DFT (PBEsol) gives Al4Ni3Ag (P-4m2) a lattice parameter along the a axis of 3.689 Å, a unit cell dimension c of 7.748 Å, a crystal density of 6.172 g/cc, an average nearest-neighbor distance ⟨d_NN⟩ of 2.509 Å and an avg. distance from Al to its 12 NNs of 2.660 Å.
r2SCAN meta-GGA predicts that La substituting for Sr in SrSc2O4 (Cmcm) (1 in 6) has a lattice parameter along the a axis of 3.186 Å, a b of 10.43 Å, a unit cell dimension c of 10.59 Å, a mean dopant–neighbour distance over the 6 closest atoms of 2.474 Å and a volume change per atom of -0.039 %.
r²SCAN+D3(BJ) predicts that Sb on the S site in InHS (P1̄, triclinic) (on 1 of 8 sublattice sites) has a lattice parameter along the a axis of 3.979 Å, a b of 3.981 Å, a unit cell dimension c of 10.10 Å, a mean dopant–neighbour distance over the 3 closest atoms of 2.740 Å and a volume change per atom of 3.341 %.
HSE06 hybrid DFT predicts that Mg substituting for Ag in Ag2MnF5 (C2/c) (1 in 8) has a lattice parameter along the a axis of 11.31 Å, a b of 5.479 Å, a unit cell dimension c of 8.012 Å, a mean dopant–neighbour distance over the 8 closest atoms of 2.388 Å and a volume change per atom of -1.871 %.
r2SCAN meta-GGA gives Al₄HfZr₂C₆ (R3̄m, rhombohedral) a lattice parameter along the a axis of 3.331 Å and a unit cell dimension c of 49.04 Å.
r2SCAN meta-GGA gives W substituting for Mo (site 1 of 2) in Hg2Mo2O7 (P-1) (1 in 8) a lattice parameter along the a axis of 7.084 Å, a b of 7.180 Å, a unit cell dimension c of 8.194 Å, a mean dopant–neighbour distance over the 4 closest atoms of 1.828 Å and a volume change per atom of 0.030 %.
r2SCAN meta-GGA gives Sc₂Ru₃In (Cmmm, orthorhombic) a lattice parameter along the a axis of 4.444 Å, a b of 13.52 Å, a unit cell dimension c of 3.258 Å, a crystal density of 8.620 g/cc, an average nearest-neighbor distance ⟨d_NN⟩ of 2.755 Å and a minimum nearest-neighbour distance of 2.755 Å.
r2SCAN meta-GGA predicts that Nb₂Co₂GaSb (I4̄2d, tetragonal) has a lattice parameter along the a axis of 5.817 Å and a unit cell dimension c of 11.60 Å.
r2SCAN meta-GGA predicts that SrPdPt₂O₆ (Cmmm, orthorhombic) has a lattice parameter along the a axis of 7.347 Å, a b of 10.41 Å and a unit cell dimension c of 3.219 Å.
r2SCAN meta-GGA predicts that Zr₄CuGa (P4/mcc, tetragonal) has a lattice parameter along the a axis of 6.720 Å, a unit cell dimension c of 5.252 Å, a crystal density of 6.975 g/cc, an average nearest-neighbor distance ⟨d_NN⟩ of 2.768 Å and a minimum nearest-neighbour distance of 2.626 Å.
r2SCAN meta-GGA gives Cd₂HgTe₃ (P3m1, trigonal) a lattice parameter along the a axis of 4.645 Å and a unit cell dimension c of 11.36 Å.
r2SCAN meta-GGA predicts that Rb₂CaNiF₆ (Fm3̄m, cubic) has a lattice parameter along the a axis of 8.492 Å.
r2SCAN meta-GGA gives Ta₂Nb₄C₃ (Cm, monoclinic) a lattice parameter along the a axis of 11.32 Å, a b of 3.125 Å and a unit cell dimension c of 7.349 Å.
r2SCAN meta-GGA gives Ca₂Al₃ (Fdd2, orthorhombic) a lattice parameter along the a axis of 10.18 Å, a b of 15.76 Å, a unit cell dimension c of 6.102 Å, a crystal density of 2.187 g/cc, an average nearest-neighbor distance ⟨d_NN⟩ of 2.853 Å and a minimum nearest-neighbour distance of 2.660 Å.
r2SCAN meta-GGA predicts that Au on the Zn site in ordered Cd₀.₂₅Hg₀.₂₅Zn₀.₅S (P4̄2m, tetragonal) (on 1 of 8 sublattice sites) has a lattice parameter along the a axis of 5.664 Å, a unit cell dimension c of 5.643 Å, a mean dopant–neighbour distance over the 4 closest atoms of 2.469 Å and a volume change per atom of 0.785 %.
r2SCAN meta-GGA gives Sn on the Mg site in Mg₃Zr₄ (P6₃/m, hexagonal) (on 1 of 12 sublattice sites) a lattice parameter along the a axis of 8.543 Å, a unit cell dimension c of 5.018 Å, a mean dopant–neighbour distance over the 12 closest atoms of 3.164 Å and a volume change per atom of -0.287 %.
DFT (PBEsol) predicts that Co substituting for Fe in Ru2FeAl (R-3m) (1 in 8) has a lattice parameter along the a axis of 4.167 Å, a unit cell dimension c of 10.21 Å, a mean dopant–neighbour distance over the 8 closest atoms of 2.544 Å and a volume change per atom of -0.377 %.
r2SCAN meta-GGA gives Pb on the Mg site in MgScZrIr (F4̄3m, cubic) (on 1 of 8 sublattice sites) a lattice parameter along the a axis of 6.728 Å, a mean dopant–neighbour distance over the 8 closest atoms of 2.954 Å and a volume change per atom of 1.303 %.
r²SCAN+D3(BJ) predicts that In substituting for Sn (site 2 of 3) in HfSn3S8 (Pm) (1 in 6) has a lattice parameter along the a axis of 6.409 Å, a b of 3.647 Å, a unit cell dimension c of 11.67 Å, a mean dopant–neighbour distance over the 6 closest atoms of 2.613 Å and a volume change per atom of -1.217 %.
r2SCAN meta-GGA predicts that Sr₂AuGa₄Ge₃ (P4̄m2, tetragonal) has a lattice parameter along the a axis of 4.615 Å and a unit cell dimension c of 10.20 Å.
HSE06 hybrid DFT predicts that Ca on the Cd site in zinc-blende cadmium(II) selenide (on 1 of 16 sublattice sites) has a lattice parameter along the a axis of 6.171 Å, a mean dopant–neighbour distance over the 4 closest atoms of 2.814 Å and a volume change per atom of 1.315 %.
HSE06 hybrid DFT predicts that Ag on the Sc site in wolframite-type scandium orthoniobate (on 1 of 4 sublattice sites) has a lattice parameter along the a axis of 4.803 Å, a b of 5.710 Å, a unit cell dimension c of 5.100 Å, a mean dopant–neighbour distance over the 6 closest atoms of 2.150 Å and a volume change per atom of 0.819 %.
r2SCAN meta-GGA predicts that Hg on the Cu site in ordered CuIn₀.₅Ga₀.₅S₂ (I4̄2m, tetragonal) (on 1 of 8 sublattice sites) has a lattice parameter along the a axis of 5.516 Å, a unit cell dimension c of 10.81 Å, a mean dopant–neighbour distance over the 4 closest atoms of 2.552 Å and a volume change per atom of 3.669 %.
r2SCAN meta-GGA gives ordered Mg₀.₂Hg₀.₈Te (R3m, rhombohedral) a lattice parameter along the a axis of 4.640 Å and a unit cell dimension c of 56.56 Å.